When tetragonal AlCuMo2 (I4/mmm) (on the lattice of V2CuAl) is calculated with r2SCAN meta-GGA, the mean NN distance is 2.508 Å and the average of the 12 shortest interatomic distances from the Mo site is 2.654 Å. We ran DFT-LDA on tetragonal MgKP (P4/nmm) and found that its calculated direct band gap is 1.568 eV. When Y2SiGe (Amm2) is calculated with DFT (PBEsol), the calculated VBM–CBM gap is 0.00 eV. We ran r2SCAN meta-GGA on K6S2Se (I4/mmm) and found that its electron effective mass m* is 0.36 m0. When orthorhombic AlIn4P4Sb (Imm2) is calculated with PET-OMAD-S (machine-learned potential), the G_VRH is 27.38 GPa, the Hill-averaged Young's modulus is 71.55 GPa, the polycrystalline Poisson's ratio ν (Hill average) is 0.306, the Vickers hardness (empirical model) is 4.135 GPa, the longitudinal wave velocity of the polycrystalline aggregate is 4.572 km s⁻¹ and the aggregate shear-wave velocity VS is 2.415 km s⁻¹. We ran HSE06 hybrid DFT on tetragonal BiGa2Co4Nb4Sb (I-4) and found that its atomic volume is 16.4 Å³ per atom. We ran GW (G₀W₀@HSE06) on rhombohedral lithium nitrate (R-3c) and found that its calculated direct band gap is 8.344 eV. When tetragonal HgBaF4 (P4/mmm) is calculated with DFT-LDA, the formation energy per atom is -2.78 eV/atom. We ran vdW-DF3-opt2 on Pt4ZnGe2 (P4/mmm) (remark: doubtful: it includes the strain energy of another functional's geometry) and found that its formation energy per atom is -0.30 eV/atom. When orthorhombic Pd3Na2O4 (Immm) (-1% uniaxial strain along [001]) is calculated with HSE06 hybrid DFT, the lattice constant a is 3.045 Å, the b is 5.448 Å, the unit-cell parameter c is 13.14 Å, the mass per unit volume is 6.539 g/cm³, the mean NN distance is 2.102 Å and the smallest first-neighbour distance of sodium is 2.350 Å. In experiments on unstrained Pd3Na2O4 (orthorhombic, Immm), the density is 6.5 g/cm³ (X-ray density, X-ray diffraction). When tetragonal AlRh2Ta (P4/mmm) is calculated with DFT (PBEsol), the atomic volume is 14.2 Å³ per atom. We ran HISS+SOC on β-Sn (I41/amd) (-3% uniaxial strain along [110]) and found that its D(E) averaged from about 0.2 eV below to about 0.2 eV above EF is 0.396 states/eV per atom and its mean Fermi velocity ⟨vF⟩ is 14.44 10⁵ m/s. When orthorhombic GaAu3Ba2 (Pmm2) is calculated with PET-OMat-S (machine-learned potential), the lowest zone-center optical phonon frequency (negative if imaginary) is 43.79 cm^-1. When orthorhombic TiMo2Si3 (Amm2) is calculated with HSE06 hybrid DFT, the atomic volume is 14.1 Å³ per atom. When orthorhombic seleninyl fluoride (Pca2_1) (at 2 GPa) is calculated with evGW@r2SCAN, the calculated direct band gap is 7.312 eV. When monoclinic WMgS4 (P2/c) (-4.5% biaxial strain in the (100) plane) is calculated with r2SCAN meta-GGA, the lattice constant a is 6.006 Å, the b is 6.848 Å, the unit-cell parameter c is 5.739 Å, the mass per unit volume is 4.734 g/cm³, the mean NN distance is 2.307 Å and the smallest first-neighbour distance of tungsten is 2.219 Å.